Calculated properties

Crystal  System  Functional  Remark  log10 of the reactive sticking coefficient at 300 °C, neglecting site blocking by the layer
BH3(ads) → BH2(ads) + H(ads) on Mo(110) at an O precoverage of 10.7 nm⁻²  1.12 nm² surface supercell  harmonic transition-state theory on optB88-vdW//rev-vdW-DF2  the same calculation in rev-vdW-DF2 missed its lab check on clean surfaces' barriers; the layer has a lower arrangement that the search missed; the barrier may be far too high, as the path may not begin at the reactant's lowest pose; the layer rearranges into a higher form than its reference, and a lower one may exist; the barrier may be too low, as DFT didn't follow the whole path; any barrier to entering the layer is left out  0.0
HCl(ads) → Cl(ads) + H(ads) on Ir(111) with 6.8 Cl atoms per nm² preadsorbed  1.03 nm² surface supercell  harmonic transition-state theory on optB88-vdW//rev-vdW-DF2  the same calculation in rev-vdW-DF2 missed its lab check on clean surfaces' barriers; any barrier to entering the layer is left out  -0.2